Relaxed structures from a DFT study of Ga on Hf's site near the interface of amorphous HfO2 on amorphous In3GaZn2O8

They can include metastable forms and reference structures, such as a clean host or a free molecule. Learned potentials proposed many of the starting structures, and made any amorphous part.

A periodic cell (Ga11Hf39In30O160Zn20, charge +1), relaxed in r2SCAN:
260
Lattice="11 0 0 0 11 0 0 0 26.6804" pbc="T T T"
In 1.746 9.245 0.241
O 4.25 5.677 0.341
O 5.084 10.945 0.504
O 10.408 5.275 0.71
O 3.498 8.247 0.747
Ga 0.874 4.071 0.763
In 9.545 1.859 0.939
O 0.531 7.638 1.049
Zn 5.02 1.844 1.06
O 7.003 5.322 1.349
O 8.895 7.326 1.439
Zn 6.905 7.404 1.368
O 7.359 9.578 1.446
In 9.552 9.402 1.759
O 0.558 2.617 1.939
O 0.676 10.126 1.874
O 1.906 5.046 2.014
In 4.836 9.502 2.01
In 1.801 0.928 2.061
In 3.663 6.471 2.139
Zn 7.179 0.388 2.212
In 8.884 5.25 2.268
O 3.537 2.126 2.4
Zn 5.946 4.128 2.398
O 9.196 0.391 2.461
O 6.409 2.269 2.45
Ga 0.783 6.471 2.476
O 9.106 3.186 2.736
O 5.392 7.585 2.731
O 3.091 10.4 2.947
Zn 3.046 3.754 3.326
O 2.149 7.352 3.338
O 4.612 4.986 3.452
O 5.771 10.719 3.534
O 10.471 5.925 3.601
In 1.502 9.248 3.734
Zn 4.222 0.855 3.838
O 10.221 9.058 3.85
Zn 7.7 2.414 3.944
In 10.978 3.352 3.974
O 0.688 1.203 4.223
O 7.885 5.618 4.194
In 9.906 0.096 4.516
In 5.764 6.575 4.66
In 9.208 7.358 4.68
O 1.839 3.942 4.78
O 7.26 8.106 4.845
O 7.981 0.689 4.939
In 6.621 9.949 5.332
O 3.471 1.347 5.484
O 9.785 3.644 5.618
O 7.034 3.096 5.658
O 3.832 6.912 5.674
Ga 8.078 4.645 5.828
O 1.825 9.298 5.776
In 1.517 1.133 6.234
In 2.597 5.26 6.225
O 4.72 9.721 6.316
O 6.322 5.515 6.353
O 10.634 0.042 6.511
O 9.882 7.943 6.544
Ga 3.343 8.467 6.535
Ga 4.242 0.424 6.908
Zn 5.493 3.6 6.879
In 7.614 1.44 6.964
Zn 0.299 9.172 7.002
O 7.448 10.363 7.208
O 5.551 1.584 7.409
O 8.826 5.322 7.407
O 3.819 4.249 7.505
O 0.996 5.54 7.463
In 10.564 3.981 7.665
O 2.714 0.301 7.896
O 0.839 2.257 7.913
Ga 9.135 7.053 7.937
O 9.067 2.339 8.079
Zn 6.348 6.07 8.17
O 2.822 8.103 8.269
In 10.294 0.59 8.573
O 7.526 7.56 8.741
O 6.326 4.095 8.797
O 0.478 9.776 8.866
Zn 1.45 6.73 8.974
In 7.014 9.681 9.1
O 10.401 7.031 9.282
Zn 5.405 1.328 9.431
Zn 2.111 1.956 9.363
In 2.619 9.812 9.53
In 4.297 4.475 9.566
O 4.965 10.396 9.586
O 7.277 1.227 9.706
O 9.037 10.044 9.738
In 8.002 3.372 9.767
O 10.032 4.256 9.795
O 5.259 6.441 9.817
O 3.969 2.456 9.885
O 2.629 5.664 10.24
Ga 10.494 8.809 10.268
O 10.416 1.213 10.531
O 2.291 0.473 10.749
O 1.309 8.031 10.72
Ga 9.792 5.92 10.786
In 6.997 7.072 11.003
In 3.746 7.215 11.097
O 1.642 2.987 11.19
O 7.998 5.271 11.173
O 6.635 9.104 11.171
In 8.51 0.579 11.262
O 9.159 7.676 11.336
In 10.595 3.048 11.593
O 3.531 9.174 11.58
Ga 5.138 10.146 11.565
O 8.485 2.71 11.786
Zn 0.746 0.405 11.871
In 3.544 1.941 11.937
O 4.043 4.098 12.093
In 2.013 4.814 12.122
O 10.789 9.711 12.099
O 5.422 0.913 12.225
O 10.845 5.249 12.198
O 5.377 6.785 12.531
In 1.321 8.357 12.803
Zn 8.075 4.239 12.926
In 9.115 8.808 13.114
O 8.056 10.717 13.06
O 10.813 1.549 13.175
O 2.579 6.618 13.206
Ga 4.978 5.124 13.26
O 2.606 1.04 13.597
O 5.189 9.877 13.662
O 6.408 4.144 13.798
O 10.691 7.508 13.901
O 1.22 3.962 13.975
Zn 5.856 8.071 13.97
O 7.705 7.708 14.074
Hf 6.348 0.447 14.217
Zn 3.372 10.394 14.344
Hf 10.951 5.594 14.415
O 9.161 4.65 14.48
Zn 9.748 0.798 14.685
Hf 1.176 2.067 14.724
O 2.217 8.805 14.693
O 4.324 5.325 15.007
O 5.214 1.981 15.089
Hf 3.125 7.002 15.34
O 0.461 0.019 15.401
O 8.059 0.488 15.419
Zn 8.279 6.716 15.567
O 10.415 2.51 15.695
O 4.881 7.999 15.658
Hf 5.846 3.941 15.768
O 1.471 5.942 15.862
O 5.807 10.785 16.154
O 2.443 2.455 16.272
O 9.986 5.967 16.34
O 3.092 10.786 16.295
O 7.492 2.847 16.43
O 6.982 5.467 16.445
Hf 9.248 3.913 16.549
Hf 1.344 9.789 16.655
Hf 4.341 1.262 16.835
O 7.635 7.981 17.034
Hf 5.81 8.969 17.171
Hf 7.811 0.974 17.348
O 2.527 7.87 17.296
O 10.802 8.347 17.342
O 4.718 3.438 17.353
O 0.081 4.101 17.718
Hf 0.634 6.476 17.681
O 9.511 10.755 17.676
Hf 1.967 3.341 17.976
O 5.956 1.293 18.312
O 9.241 2.132 18.333
Hf 9.043 8.866 18.3
O 8.546 4.663 18.398
Hf 7.04 6.091 18.399
O 5.291 7.426 18.41
O 4.482 9.918 18.539
O 7.229 10.062 18.468
O 1.299 10.661 18.493
O 3.389 1.926 18.687
O 2.177 5.231 18.706
O 0.932 2.086 19.181
Hf 10.477 0.613 19.276
Hf 3.535 8.157 19.27
Hf 5.278 3.029 19.395
O 5.913 4.907 19.406
O 10.656 5.903 19.485
O 8.35 7.282 19.477
Hf 9.975 3.776 19.584
O 1.433 7.754 19.667
Hf 2.535 0.649 20.042
O 9.99 9.532 20.005
Hf 5.926 10.68 20.017
O 6.951 2.585 20.421
Hf 1.462 5.819 20.619
O 3.572 6.639 20.635
O 4.604 1.053 20.721
O 2.754 9.678 20.717
O 9.836 2.011 20.813
Ga 9.335 6.577 20.937
O 0.671 0.194 21.017
O 0.607 3.974 20.993
O 5.176 9.062 20.969
O 4.301 3.651 21.103
O 8.925 4.76 21.163
Hf 0.693 9.075 21.162
O 7.46 10.708 21.258
O 2.38 1.886 21.696
O 0.035 7.006 21.813
Hf 7.476 3.573 21.965
Hf 0.433 2.159 22.063
Hf 4.345 5.432 22.084
O 8.192 7.532 22.152
O 6.388 5.276 22.306
O 2.24 5.638 22.498
Hf 8.278 9.54 22.544
Hf 4.201 2.113 22.632
Hf 3.917 9.118 22.551
O 1.966 8.531 22.789
O 10.275 9.43 22.789
O 4.188 0.001 23.107
O 6.229 2.405 23.241
O 4.843 7.324 23.24
O 8.837 2.831 23.391
O 4.014 4.038 23.558
Hf 6.885 6.832 23.632
O 0.655 0.655 23.746
O 0.515 3.208 23.824
Hf 1.31 6.858 23.758
O 8.409 5.483 24.143
O 7.122 8.858 24.065
O 8.629 0.004 24.178
O 3.281 1.828 24.573
Hf 7.517 1.741 24.724
Hf 9.875 4.042 24.707
Hf 10.486 10.26 24.676
O 10.847 5.903 24.823
O 6.118 0.256 24.917
O 3.736 9.151 24.858
O 5.692 5.73 25.026
O 2.76 6.287 24.998
Hf 4.14 0.075 25.249
O 8.314 6.472 25.25
O 0.576 8.485 25.245
Hf 1.264 1.794 25.314
Hf 3.885 4.26 25.536
Hf 4.404 7.322 25.669
O 8.214 3.361 25.841
Hf 7.245 9.884 26.014
O 9.242 9.116 26.139
O 10.872 0.489 26.233
O 10.722 2.977 26.213
Zn 6.763 4.601 26.238
O 5.332 3.082 26.289
O 2.202 3.49 26.297
Hf 10.136 7.138 26.338
O 6.111 8.187 26.392
O 2.415 0.295 26.518
O 7.921 0.842 26.654

A periodic cell (Ga11Hf39In30O160Zn20, charge +1), relaxed in r2SCAN:
260
Lattice="11 0 0 0 11 0 0 0 26.6804" pbc="T T T"
In 1.675 9.214 0.196
O 4.211 5.682 0.364
O 10.287 5.208 0.537
O 5.102 10.916 0.505
Ga 0.812 4.068 0.749
O 3.436 8.251 0.759
In 9.527 1.814 0.951
O 0.4 7.61 0.973
Zn 5.044 1.813 1.068
O 6.94 5.301 1.386
O 8.825 7.285 1.393
Zn 6.849 7.382 1.398
O 7.345 9.561 1.495
In 9.56 9.347 1.736
O 0.546 2.599 1.928
O 0.669 10.102 1.861
In 1.809 0.913 1.99
O 1.821 5.063 1.989
In 4.785 9.495 2.023
In 8.85 5.23 2.228
In 3.619 6.463 2.154
Zn 7.181 0.335 2.336
O 3.531 2.123 2.388
Zn 5.892 4.083 2.405
Ga 0.734 6.518 2.429
O 9.193 0.349 2.46
O 6.399 2.231 2.481
O 9.098 3.172 2.724
O 5.343 7.582 2.748
O 3.071 10.419 2.956
Zn 3.005 3.741 3.303
O 2.095 7.373 3.307
O 4.569 4.972 3.455
O 10.429 5.922 3.537
O 5.728 10.689 3.568
In 1.482 9.273 3.735
Zn 4.199 0.868 3.844
O 10.207 9.032 3.838
Zn 7.705 2.428 3.953
In 10.968 3.328 3.962
O 0.669 1.186 4.227
O 7.867 5.597 4.19
In 9.892 0.071 4.511
In 5.747 6.554 4.658
In 9.188 7.335 4.667
O 1.819 3.944 4.765
O 7.244 8.087 4.844
O 7.962 0.672 4.923
In 6.603 9.924 5.352
O 3.459 1.346 5.499
O 9.78 3.645 5.608
O 7.034 3.087 5.667
O 3.807 6.906 5.652
Ga 8.072 4.641 5.83
O 1.817 9.311 5.775
In 1.504 1.098 6.232
In 2.592 5.241 6.219
O 4.71 9.71 6.336
O 6.313 5.508 6.357
O 10.61 0.021 6.51
O 9.883 7.915 6.529
Ga 3.33 8.458 6.527
Ga 4.235 0.418 6.916
Zn 5.493 3.587 6.886
In 7.617 1.426 6.958
Zn 0.285 9.155 6.998
O 7.454 10.35 7.212
O 5.555 1.569 7.411
O 8.821 5.306 7.414
O 3.82 4.243 7.505
O 0.997 5.524 7.464
In 10.566 3.965 7.658
O 2.711 0.289 7.908
O 0.837 2.237 7.908
Ga 9.144 7.037 7.935
O 9.068 2.328 8.074
Zn 6.359 6.06 8.175
O 2.818 8.091 8.259
In 10.293 0.581 8.574
O 7.539 7.551 8.742
O 6.332 4.086 8.8
O 0.477 9.767 8.858
Zn 1.463 6.717 8.974
In 7.021 9.671 9.106
O 10.411 7.022 9.279
Zn 5.417 1.316 9.433
Zn 2.124 1.935 9.351
In 2.621 9.79 9.535
In 4.306 4.469 9.566
O 4.977 10.385 9.596
O 7.288 1.224 9.714
O 9.042 10.037 9.744
In 8.012 3.364 9.77
O 10.043 4.244 9.792
O 5.276 6.433 9.827
O 3.98 2.448 9.879
O 2.646 5.663 10.241
Ga 10.504 8.802 10.266
O 10.426 1.207 10.53
O 2.306 0.459 10.748
O 1.325 8.038 10.707
Ga 9.809 5.91 10.784
In 7.018 7.064 11.003
In 3.774 7.199 11.123
O 1.662 2.98 11.185
O 8.016 5.262 11.176
O 6.649 9.095 11.178
In 8.521 0.573 11.268
O 9.177 7.667 11.34
In 10.615 3.042 11.589
O 3.546 9.163 11.594
Ga 5.154 10.139 11.575
O 8.504 2.704 11.793
Zn 0.76 0.401 11.864
In 3.564 1.935 11.929
O 4.074 4.094 12.094
In 2.038 4.805 12.119
O 10.808 9.708 12.093
O 5.442 0.909 12.23
O 10.867 5.242 12.192
O 5.417 6.777 12.546
In 1.361 8.367 12.79
Zn 8.103 4.234 12.934
In 9.148 8.803 13.117
O 8.08 10.71 13.068
O 10.846 1.546 13.176
O 2.618 6.618 13.184
Ga 5.008 5.114 13.27
O 2.642 1.042 13.597
O 5.223 9.874 13.666
O 6.444 4.15 13.822
O 10.736 7.512 13.889
O 1.252 3.961 13.972
Zn 5.897 8.07 13.977
O 7.747 7.72 14.105
Hf 6.381 0.448 14.223
Zn 3.408 10.399 14.338
Hf 10.989 5.603 14.406
O 9.197 4.654 14.483
Zn 9.79 0.792 14.694
Hf 1.212 2.067 14.72
O 2.262 8.81 14.678
O 4.361 5.33 15.016
O 5.263 1.989 15.114
Hf 3.173 7.022 15.339
O 0.506 0.015 15.4
O 8.094 0.513 15.421
Zn 8.321 6.719 15.591
O 10.452 2.502 15.695
O 4.935 7.998 15.675
Hf 5.883 3.958 15.794
O 1.524 5.944 15.838
O 5.855 10.779 16.156
O 2.502 2.451 16.254
O 10.044 5.983 16.327
O 3.14 10.782 16.292
O 7.536 2.868 16.453
Hf 9.304 3.924 16.539
O 7.014 5.484 16.485
Hf 1.394 9.799 16.668
Hf 4.377 1.259 16.839
O 7.692 7.983 17.064
Hf 5.863 8.97 17.183
O 2.563 7.87 17.275
Hf 7.847 0.989 17.351
O 4.75 3.47 17.384
O 10.858 8.357 17.353
O 0.158 4.114 17.673
Hf 0.725 6.498 17.656
O 9.553 10.769 17.668
Hf 2.035 3.355 17.951
O 5.976 1.298 18.305
O 9.286 2.138 18.34
Hf 9.097 8.887 18.298
O 8.641 4.682 18.389
Hf 7.117 6.093 18.442
O 5.365 7.428 18.442
O 4.535 9.927 18.522
O 7.277 10.082 18.49
O 1.326 10.704 18.491
O 3.413 1.93 18.687
O 2.27 5.234 18.696
O 0.943 2.142 19.178
Hf 10.517 0.627 19.279
Hf 3.637 8.186 19.336
Hf 5.312 3.034 19.418
O 6.046 4.89 19.495
O 10.774 5.887 19.455
O 8.461 7.285 19.504
Hf 10.08 3.755 19.557
O 1.536 7.761 19.68
O 10.038 9.556 19.994
Hf 5.954 10.724 20.019
Hf 2.551 0.69 20.071
O 6.967 2.497 20.404
Hf 1.592 5.825 20.612
O 4.606 1.076 20.727
O 3.685 6.64 20.672
O 2.765 9.725 20.725
O 9.864 2.046 20.84
Ga 9.522 6.487 20.826
O 5.13 9.088 20.932
O 0.693 0.228 21.021
O 0.667 4.01 21.009
O 4.385 3.689 21.149
O 8.97 4.729 21.102
Hf 0.73 9.103 21.159
O 7.437 10.728 21.312
O 2.397 1.935 21.714
O 0.13 6.997 21.78
Hf 7.519 3.553 21.92
O 7.195 7.803 21.87
Hf 0.45 2.222 22.101
Hf 4.438 5.456 22.167
O 8.534 7.319 22.337
O 6.511 5.229 22.503
O 2.338 5.661 22.506
Hf 3.927 9.132 22.572
Hf 8.261 9.53 22.564
Hf 4.221 2.13 22.657
O 1.986 8.564 22.787
O 10.277 9.43 22.75
O 4.194 0.01 23.122
O 6.248 2.358 23.198
O 4.855 7.369 23.345
O 8.786 3.004 23.448
O 4.051 4.042 23.598
O 0.668 0.661 23.73
Hf 1.329 6.87 23.739
Hf 6.934 6.801 23.815
O 0.428 3.235 23.869
O 8.655 0.072 24.08
O 7.328 8.799 24.23
O 3.266 1.84 24.584
Hf 10.476 10.276 24.638
Hf 7.514 1.729 24.704
O 10.848 5.928 24.71
O 6.118 0.226 24.915
Hf 9.769 4.158 24.856
O 3.688 9.176 24.887
O 2.728 6.284 25.027
O 5.645 5.739 25.064
O 8.392 6.052 25.131
O 0.528 8.485 25.184
Hf 4.124 0.09 25.265
Hf 1.223 1.815 25.298
Hf 3.857 4.258 25.577
Hf 4.35 7.339 25.683
O 8.135 3.341 25.867
Hf 7.21 9.888 26.088
O 10.88 0.467 26.215
O 10.659 2.938 26.21
Zn 6.769 4.649 26.25
Hf 9.969 7.107 26.22
O 9.225 9.138 26.155
O 5.293 3.089 26.332
O 2.152 3.495 26.298
O 6.073 8.167 26.416
O 2.409 0.297 26.537
O 7.938 0.821 26.623

A periodic cell (Ga11Hf39In30O160Zn20, charge +1), relaxed in HSE06:
260
Lattice="11 0 0 0 11 0 0 0 26.6804" pbc="T T T"
In 1.731 9.255 0.244
O 4.237 5.738 0.342
O 5.07 10.972 0.525
O 10.426 5.297 0.75
O 3.493 8.289 0.741
Ga 0.863 4.065 0.77
In 9.576 1.834 0.952
O 0.526 7.659 1.044
Zn 5.018 1.861 1.09
O 7.029 5.334 1.353
O 8.896 7.347 1.433
Zn 6.903 7.417 1.37
O 7.379 9.606 1.438
In 9.553 9.411 1.766
O 0.58 2.595 1.936
O 0.672 10.139 1.878
In 1.828 0.921 2.026
O 1.907 5.056 1.999
In 4.821 9.524 2.013
In 3.662 6.503 2.141
Zn 7.176 0.389 2.245
In 8.896 5.259 2.288
O 3.532 2.124 2.432
Zn 5.955 4.143 2.387
O 9.198 0.396 2.47
O 6.431 2.283 2.462
Ga 0.773 6.47 2.453
O 9.143 3.197 2.74
O 5.383 7.615 2.731
O 3.075 10.402 2.95
Zn 3.043 3.787 3.303
O 2.137 7.369 3.303
O 4.618 5.014 3.428
O 5.754 10.717 3.55
O 10.456 5.989 3.593
In 1.49 9.248 3.724
Zn 4.192 0.845 3.868
O 10.211 9.078 3.853
Zn 7.727 2.423 3.951
In 10.995 3.316 3.992
O 7.891 5.627 4.201
O 0.664 1.212 4.265
In 9.902 0.095 4.529
In 5.755 6.58 4.662
In 9.197 7.377 4.677
O 1.836 3.986 4.754
O 7.247 8.11 4.842
O 7.981 0.678 4.94
In 6.606 9.943 5.338
O 3.443 1.311 5.522
O 9.8 3.661 5.613
O 7.054 3.096 5.666
O 3.814 6.906 5.67
Ga 8.086 4.649 5.827
O 1.81 9.293 5.759
In 2.587 5.252 6.23
In 1.505 1.074 6.263
O 6.326 5.521 6.34
O 4.709 9.711 6.317
O 10.619 0.017 6.523
O 9.877 7.91 6.543
Ga 3.327 8.464 6.526
Ga 4.239 0.404 6.939
Zn 5.507 3.6 6.888
In 7.607 1.434 6.958
Zn 0.285 9.153 7.001
O 7.421 10.367 7.208
O 5.55 1.579 7.4
O 8.824 5.299 7.415
O 3.836 4.277 7.499
O 1.002 5.499 7.481
In 10.562 3.954 7.661
O 2.712 0.264 7.921
O 0.835 2.228 7.912
Ga 9.142 7.023 7.941
O 9.07 2.311 8.062
Zn 6.349 6.055 8.167
O 2.787 8.107 8.252
In 10.28 0.577 8.581
O 7.531 7.544 8.732
O 6.328 4.092 8.807
O 0.449 9.764 8.872
Zn 1.453 6.71 8.984
In 7.022 9.651 9.092
O 10.399 7.015 9.289
Zn 5.42 1.337 9.43
Zn 2.111 1.931 9.37
In 2.583 9.781 9.546
In 4.292 4.472 9.555
O 5.023 10.405 9.565
O 7.289 1.285 9.729
O 9.017 10.05 9.745
In 8.011 3.372 9.762
O 10.022 4.239 9.788
O 5.254 6.422 9.822
O 3.969 2.462 9.886
O 2.641 5.663 10.258
Ga 10.479 8.801 10.275
O 10.409 1.199 10.533
O 1.294 8.041 10.729
O 2.291 0.452 10.755
Ga 9.791 5.906 10.788
In 6.99 7.048 10.986
In 3.764 7.186 11.131
O 1.638 2.978 11.187
O 8.002 5.271 11.171
O 6.629 9.065 11.158
In 8.502 0.595 11.26
O 9.156 7.667 11.329
O 3.561 9.153 11.513
Ga 5.152 10.137 11.532
In 10.602 3.034 11.582
O 8.508 2.718 11.787
Zn 0.737 0.392 11.873
In 3.544 1.93 11.928
O 4.029 4.079 12.114
In 2.014 4.795 12.123
O 10.779 9.695 12.112
O 5.41 0.897 12.211
O 10.85 5.23 12.188
O 5.39 6.756 12.536
In 1.287 8.316 12.806
Zn 8.067 4.228 12.93
O 8.036 10.708 13.031
In 9.098 8.803 13.092
O 10.827 1.551 13.18
O 2.591 6.613 13.185
Ga 4.966 5.106 13.272
O 2.618 1.046 13.589
O 5.184 9.874 13.653
O 6.399 4.13 13.8
O 10.671 7.481 13.886
O 1.23 3.963 13.97
Zn 5.857 8.069 13.959
O 7.712 7.75 14.106
Hf 6.35 0.435 14.204
Zn 3.366 10.387 14.336
Hf 10.946 5.574 14.411
O 9.153 4.652 14.485
Zn 9.769 0.817 14.713
Hf 1.193 2.064 14.716
O 2.208 8.795 14.67
O 4.329 5.326 15.016
O 5.227 1.97 15.092
Hf 3.123 7.006 15.341
O 0.481 0.03 15.416
O 8.063 0.497 15.399
Zn 8.283 6.716 15.571
O 10.437 2.53 15.689
O 4.878 7.998 15.652
Hf 5.854 3.935 15.77
O 1.469 5.944 15.85
O 5.827 10.785 16.157
O 2.453 2.45 16.273
O 9.996 5.958 16.336
O 3.105 10.778 16.289
O 7.497 2.842 16.432
O 6.992 5.458 16.449
Hf 9.251 3.909 16.555
Hf 1.36 9.787 16.664
Hf 4.347 1.262 16.832
O 7.633 7.969 17.053
Hf 5.807 8.963 17.165
Hf 7.804 0.966 17.334
O 4.733 3.416 17.348
O 2.518 7.869 17.283
O 10.802 8.347 17.351
O 0.081 4.101 17.723
Hf 0.639 6.476 17.672
O 9.495 10.754 17.678
Hf 1.962 3.338 17.97
O 5.956 1.284 18.319
O 9.247 2.132 18.317
Hf 9.042 8.865 18.307
O 8.556 4.668 18.396
Hf 7.048 6.091 18.399
O 5.297 7.425 18.412
O 4.483 9.91 18.525
O 7.222 10.055 18.466
O 1.295 10.669 18.491
O 3.392 1.937 18.688
O 2.172 5.225 18.7
O 0.94 2.087 19.182
Hf 10.477 0.619 19.266
Hf 3.564 8.156 19.308
Hf 5.28 3.024 19.398
O 5.921 4.893 19.386
O 10.667 5.909 19.486
O 8.36 7.28 19.481
Hf 9.979 3.782 19.582
O 1.459 7.756 19.68
Hf 2.526 0.665 20.043
O 9.995 9.544 20.002
Hf 5.907 10.671 20
O 6.947 2.58 20.427
Hf 1.465 5.822 20.614
O 3.573 6.61 20.637
O 4.593 1.046 20.717
O 2.739 9.697 20.725
O 9.843 2.012 20.795
Ga 9.338 6.574 20.939
O 5.122 9.038 20.928
O 0.667 0.205 21.011
O 0.601 3.976 20.992
O 4.329 3.651 21.125
O 8.919 4.761 21.157
Hf 0.695 9.082 21.158
O 7.418 10.667 21.264
O 2.38 1.892 21.701
O 0.039 7.011 21.81
Hf 7.464 3.58 21.961
Hf 0.429 2.161 22.055
Hf 4.337 5.43 22.113
O 8.192 7.537 22.148
O 6.383 5.284 22.317
O 2.233 5.638 22.502
Hf 8.284 9.535 22.543
Hf 4.203 2.111 22.637
Hf 3.91 9.13 22.553
O 1.969 8.53 22.786
O 10.283 9.43 22.786
O 4.215 0.005 23.113
O 6.236 2.407 23.243
O 4.851 7.345 23.227
O 8.847 2.83 23.362
O 4.015 4.032 23.58
Hf 6.886 6.838 23.631
O 0.652 0.662 23.741
O 0.502 3.202 23.826
Hf 1.306 6.863 23.756
O 8.443 5.526 24.123
O 7.14 8.857 24.071
O 8.641 10.995 24.165
O 3.271 1.809 24.573
Hf 7.544 1.735 24.699
Hf 9.863 4.048 24.694
Hf 10.499 10.262 24.668
O 10.861 5.901 24.843
O 3.736 9.168 24.847
O 6.13 0.27 24.943
O 5.688 5.764 25.03
O 2.776 6.306 24.984
O 8.33 6.457 25.235
O 0.583 8.492 25.244
Hf 4.148 0.082 25.259
Hf 1.259 1.808 25.302
Hf 3.858 4.316 25.55
Hf 4.408 7.362 25.674
O 8.181 3.386 25.774
Hf 7.273 9.899 26.016
O 9.262 9.128 26.139
O 10.885 0.498 26.219
O 10.695 2.991 26.22
Zn 6.748 4.612 26.244
O 2.18 3.508 26.282
Hf 10.135 7.145 26.347
O 5.274 3.158 26.368
O 6.112 8.221 26.399
O 2.413 0.295 26.526
O 7.965 0.863 26.628
